Computed values

Calculations on an O atom (bonded to 3 In and 1 Zn; 3.24 Å from the defect) at an O vacancy (charge 0; the missing O was bonded to 1 In, 1 Ga and 2 Zn; nearest metals In at 1.7 Å, Zn at 1.9 Å, Zn at 2.1 Å, Ga at 2.6 Å and In at 3.3 Å) in amorphous-phase InGaZnO$_4$ with HSE06 on r2SCAN geometries (remark: such values missed their lab check; a learned potential made the glass) yield a ¹⁷O quadrupolar coupling constant C_Q of -2.14 MHz.

Calculations on the reaction PhPO3H2 → C6H6O3P* + H* (by O-H scission, opening one of the surface's Si-O bonds; PhPO3H2 = phenylphosphonic acid) on amorphous SiO$_2$ with 4.1 OH/nm² (1.45 nm² surface unit cell) with r2SCAN+rVV10 (remark: this method missed its lab check on barriers; one patch of a glass that a learned potential made; the slab has a lower form) yield an activation barrier from the adsorbed state of 1.25 eV and a transition-state energy referenced to the reactants at infinite separation of -0.43 eV.